We ran r²SCAN+rVV10 with HSE06 band edges on HgCdTe2(001) [zincblende (100)] covered by V3B2(100) (remark: this method failed a lab check: a barrier's change between two metals on one substrate) and found that its n-SBH is -0.126 eV and its p-SBH is 0.558 eV.
When the PdBi2/monolayer WSSe (Se side down) contact is calculated with r²SCAN+rVV10 with HSE06 band edges (remark: this method failed a lab check: a barrier's change between two contacts, against spectra), the n-SBH is 0.658 eV and the p-SBH is 1.27 eV.
We ran r²SCAN+rVV10 with HSE06 band edges on Cs2ZrCl6(111) covered by V3Sn(111) (remark: this method failed a lab check: a barrier's change between two metals on one substrate) and found that its n-SBH is 0.723 eV and its p-SBH is 4.20 eV.
We ran r²SCAN+rVV10 with HSE06 band edges on Mg4Nb2O9(0001) covered by TaS2(0001) (remark: this method failed a lab check: a barrier's change between two metals on one substrate) and found that its n-SBH is 4.39 eV and its p-SBH is 0.860 eV.
We ran r²SCAN+rVV10 with HSE06 band edges on Gd3GaO6(110) covered by YAg(100) (remark: this method failed a lab check: a barrier's change between two metals on one substrate; 4f levels left out) and found that its n-SBH is 1.12 eV and its p-SBH is 4.21 eV.
We ran r²SCAN with HSE06 band edges on the Si(001)/Y3Si5 interface and found that its n-SBH is 0.289 eV and its p-SBH is 0.830 eV.
When the Re(0001)/monolayer WSi2N4 contact is calculated with r²SCAN+rVV10 with HSE06 band edges (remark: this method failed a lab check: a barrier's change between two contacts, against spectra), the n-SBH is 0.898 eV and the p-SBH is 1.80 eV.
When Ru(0001) in contact with HfSiO4(101) is calculated with r²SCAN+rVV10 with HSE06 band edges, the n-SBH is 3.68 eV.
We ran r²SCAN+rVV10 with HSE06 band edges on LiTaO3(11-20) covered by hexagonal La(0001) (remark: this method failed a lab check: a barrier's change between two metals on one substrate) and found that its n-SBH is 0.515 eV and its p-SBH is 4.73 eV.
We ran r²SCAN with HSE06 band edges on Sn on AlAs(110) (remark: this method failed a lab check: a barrier's change between two contacts on one III–V crystal; this method failed a lab check: a barrier's change between two nitrides or other such compounds on Si or Ge) and found that its n-SBH is 0.802 eV and its p-SBH is 1.19 eV.
When K2SO4(001) covered by Ti2AlN(0001), lattice match 2 is calculated with r²SCAN+rVV10 with HSE06 band edges (remark: this method failed a lab check: a barrier's change between two metals on one substrate), the n-SBH is 1.76 eV and the p-SBH is 5.83 eV.
We ran r²SCAN+rVV10 with HSE06 band edges on Fm-3m Al(111) on Cmc21 Al4CO4(110) (remark: this method failed a lab check: a barrier's change between two metals on one substrate) and found that its n-SBH is 1.74 eV and its p-SBH is 3.47 eV.
When Co(0001) in contact with polar orthorhombic hafnia-type HfO2(100) is calculated with r²SCAN+rVV10 with HSE06 band edges, the n-SBH is 2.05 eV.
We ran r²SCAN+rVV10 with HSE06 band edges on Zr3GeO8(001) covered by NdZn(110), lattice match 2 (remark: this method failed a lab check: a barrier's change between two metals on one substrate; 4f levels left out) and found that its n-SBH is 0.714 eV and its p-SBH is 5.00 eV.
We ran r²SCAN+rVV10 with HSE06 band edges on P63/mmc C(0001) on F-43m BeS(110) (remark: this method failed a lab check: a barrier's change between two metals on one substrate) and found that its n-SBH is 1.35 eV and its p-SBH is 2.72 eV.
We ran r²SCAN+rVV10 with HSE06 band edges on CuBr(110) covered by Au(110) (remark: this method failed a lab check: a barrier's change between two metals on one substrate) and found that its n-SBH is 1.29 eV and its p-SBH is 0.892 eV.